Simulation summary

Co2Pt2Ni5 intermetallic (C2/m) was studied in EAM (force field), where its bulk modulus equals 198 GPa.
Within DFT-HSE06, Hf substituting for V (site 1 of 3) in V5S8 (C2/m) (1 in 10) is found to have a calculated largest E_g near the Fermi energy of 0.686 eV, a calculated electronic gap between occupied and empty levels of 0.686 eV, a total magnetic moment per cell of 17 Bohr magnetons and a maximum site-projected spin moment of 1.954 Bohr magnetons.
Within TASK, the (100) surface of CaRuSn (P4/nmm) (13.5 Å film) is found to have a density of states N(E) averaged over approximately E_F ± 0.2 eV of 0.423 states/eV per atom.
The As_Se defect (site 1 of 3) in zirconium tin selenide (ZrSn3Se8) (P2/m) (1/16 substitution) was studied in PET-OMat-S+D3(BJ) (machine-learned potential), where its energy of substitution equals 1.50 eV.